| crystal | case | functional | remark | result |
|---|---|---|---|---|
| loss of one H atom from adsorbed CH₂C(C)CH₂ to the Ru(10-11) surface, leaving CH₂C(C)CH* and H* | - | r²SCAN+rVV10//rev-vdW-DF2 | the same calculation in rev-vdW-DF2 missed its lab check | forward activation barrier from the adsorbed reactant 0.55 eV |
| TiBr₄* → TiBr₃* + Br* on Si-terminated C54-TiSi₂(111) with 10.3 Cl/nm² preadsorbed | 1.36 nm² surface supercell | rev-vdW-DF2 | this method missed its lab check on clean surfaces' barriers; the surface itself rearranges; the layer rearranges into a lower form than its reference; it may split as it lands; the layer has a lower arrangement that the search missed; the saddle has no imaginary mode on a rigid slab; counts from the reactant's rearranged layer; the top may be too high, as its layer is in a higher form than the reactant's; may include a further rebuilding of the surface | forward activation barrier from the adsorbed reactant 0.98 eV |
| the reaction Ir(cyclo[CH2CH2CHCHCH2CHCHCH])(EtCp)* → Ir(EtCp)* + cyclo[CH2CH2CHCHCH2CHCHCH]* on Al/Ir-terminated IrAl(110) | - | rev-vdW-DF2 | this method missed its lab check | forward activation barrier from the adsorbed reactant 0.83 eV |
| surface reaction Al(N(CH₃)₂)2Br(ads) → Al(N(CH₃)₂)Br(ads) + N(CH₃)₂(ads) on Al₃Sc(111) with mixed Al/Sc termination | - | optB88-vdW//rev-vdW-DF2 | the same calculation in rev-vdW-DF2 missed its lab check | forward activation barrier from the adsorbed reactant 0.69 eV; transition-state energy relative to the gas-phase reactant -1.56 eV |
| dissociation of adsorbed SiH₂Br₂ into SiH₂Br* and Br* on Si-terminated t-MoSi₂(112) (tetragonal) | - | RPBE//rev-vdW-DF2 | the reactant is unbound in this method, so this means little | forward activation barrier from the adsorbed reactant 0.31 eV |
| H transfer from adsorbed CH₃CH₂CH₂ to the Ni/Si-terminated NiSi(010) surface (unit cell with b < a < c) to give CH₃CHCH₂* and H* | - | r²SCAN+rVV10//rev-vdW-DF2 | the same calculation in rev-vdW-DF2 missed its lab check | forward activation barrier from the adsorbed reactant 1.27 eV |
| reaction Cu(cod)* → Cu(cyclo[CH2CH2CHCHCH2CHCHCH])* + H* on Al-terminated θ-CuAl2(001) | cod: 1,5-cyclooctadiene | r²SCAN+rVV10//rev-vdW-DF2 | the same calculation in rev-vdW-DF2 missed its lab check; the barrier may be too low, as DFT didn't follow the whole path | forward activation barrier from the adsorbed reactant 1.54 eV |
| the reaction MoF6* → MoF5* + F* on Mo(110) precovered with 10.7 Si per nm² | 1.12 nm² cell | RPBE//rev-vdW-DF2 | the surface itself rearranges; only an estimate, as no saddle converged; further bonds break past the saddle; the top lies below the separated reactants or products | forward activation barrier from the adsorbed reactant -0.06 eV; transition-state energy relative to the gas-phase reactant -1.31 eV |